First-principles data

Crystal, Symmetry, Case, Theory, Shear modulus [GPa], Elastic modulus [GPa]
WMo5BC3, Amm2, -, r²SCAN, 130, 344
SrTiN2, P4/nmm, -, r²SCAN, 56, 147
TlVMo3S8, P-6m2, -, r²SCAN+rVV10, 24, 61
Na3BiZn2O6, C2/m, -, r²SCAN, 57.4, 146
ZrAl3C3, P-6m2, -, r²SCAN, 144, 346
CaBe2Si2, I4/mmm, treated as non-magnetic, r²SCAN, 33, 88
W2Pt6In2P, P4/mmm, treated as non-magnetic, r²SCAN, 59, 162
Nb3W3Re2C2, P4mm, treated as non-magnetic, r²SCAN, 167, 422
LiHoO2, P2_1/c, -, r²SCAN+rVV10, 52, 136
barium hydroxybromide, Pnma, -, r²SCAN, 11, 29
CuTe2Cl, P21, -, r²SCAN+rVV10, 8, 20
YCuS2, P2_12_12_1, -, r²SCAN+rVV10, 37, 98